1. AlN, Hf-O pair (HfAl–ON), charge -1, spin 1/2, about Cs symmetry, nucleus: N with 4 Al at 1.87 to 1.94 Å, 4.12 Å from the atom with the most spin, mean of 2 alike: HSE ¹⁴N isotropic hyperfine coupling constant 6.07 MHz, nitrogen-14 anisotropic hyperfine parameter (A∥ − a)/2 0.80 MHz, ¹⁴N NQCC -0.27 MHz, asymmetry parameter η 0.55, net unpaired spin inside the atomic Voronoi polyhedron 0.015 electrons, integrated s spin density inside the atomic PAW sphere 0.002 electrons
2. wurtzite GaN (space group P63mc), Ca on Ga's site next to Mn on Ga's site, charge +1, spin 1, about Cs symmetry, nucleus: N with 1 Mn at 1.82 Å and 3 Ga at 2.02 to 2.03 Å, 1.82 Å from the atom with the most spin, mean of 2 alike: DD-PBE0 on HSE06 geometries ¹⁴N isotropic hyperfine coupling constant -2.54 MHz, nitrogen-14 anisotropic hyperfine parameter (A∥ − a)/2 -1.97 MHz, ¹⁴N NQCC 1.11 MHz, net unpaired spin inside the atomic Voronoi polyhedron -0.033 electrons
3. BN (space group F-43m, No. 216), Be-vacancy pair (BeB–VN), charge -1, spin 1/2, about Cs symmetry, nucleus: N with 4 B at 1.54 to 1.56 Å, 1.54 Å from the atom with the most spin, mean of 2 alike: r²SCAN on HSE06 geometries (remark: in a test radical the isotropic part was over 25% off the all-electron value) ¹⁴N isotropic hyperfine coupling constant 5.68 MHz, nitrogen-14 anisotropic hyperfine parameter (A∥ − a)/2 1.37 MHz
4. β-Si3N4 (space group P63/m), Pd on Si's site, charge +1, spin 1/2, about Cs symmetry, nucleus: N with 2 Si at 1.75 Å and 1 Pd at 1.98 Å, 1.98 Å from the atom with the most spin: r²SCAN on HSE06 geometries (remark: in a test radical the isotropic part was over 25% off the all-electron value) ¹⁴N isotropic hyperfine coupling constant 7.22 MHz, nitrogen-14 anisotropic hyperfine parameter (A∥ − a)/2 8.67 MHz
5. monoclinic ZrO2 (space group P21/c), N on O's site next to Nb on Zr's site, charge -1, spin 1/2, on the O site with 4 Zr at a mean 2.21 Å, about C1 symmetry, nucleus: N with 1 Nb at 2.04 Å and 3 Zr at 2.14 to 2.21 Å, part of the defect, 2.04 Å from the atom with the most spin: r²SCAN on HSE06 geometries (remark: in a test radical the isotropic part was over 25% off the all-electron value) ¹⁴N isotropic hyperfine coupling constant -1.81 MHz, nitrogen-14 anisotropic hyperfine parameter (A∥ − a)/2 0.59 MHz
6. InP, N-vacancy pair (NP–VIn), charge -2, spin 1/2, about Cs symmetry, nucleus: N with 3 In at 2.11 to 2.12 Å, part of the defect, 4.65 Å from the atom with the most spin: HSE ¹⁴N isotropic hyperfine coupling constant 0.23 MHz, nitrogen-14 anisotropic hyperfine parameter (A∥ − a)/2 0.26 MHz, ¹⁴N NQCC -3.71 MHz, asymmetry parameter η 0.04, net unpaired spin inside the atomic Voronoi polyhedron 0.004 electrons, atomic p spin population ρ_p (PAW sphere) 0.003 electrons
7. Si2N2O (space group Cmc21), B on Si's site next to F on O's site, charge -1, spin 1/2, about C1 symmetry, nucleus: N with 3 Si at 1.69 to 1.91 Å, 1.91 Å from the atom with the most spin: DD-PBE0 on HSE06 geometries (remark: this charge is never the stable one) ¹⁴N isotropic hyperfine coupling constant 78.9 MHz, nitrogen-14 anisotropic hyperfine parameter (A∥ − a)/2 4.49 MHz, ¹⁴N NQCC -2.12 MHz, net unpaired spin inside the atomic Voronoi polyhedron 0.118 electrons
8. ferroelectric orthorhombic HfO2, N-Ta pair (NO–TaHf), charge +1, spin 1/2, on the O site with 3 Hf at a mean 2.10 Å, about C1 symmetry, nucleus: N with 1 Ta at 2.00 Å and 2 Hf at 2.25 to 2.26 Å, part of the defect and with the most spin: DD-PBE0 on HSE06 geometries (remark: the electron may be partly the host's own) ¹⁴N isotropic hyperfine coupling constant 20.1 MHz, nitrogen-14 anisotropic hyperfine parameter (A∥ − a)/2 36.8 MHz, ¹⁴N NQCC 5.59 MHz, net unpaired spin inside the atomic Voronoi polyhedron 0.820 electrons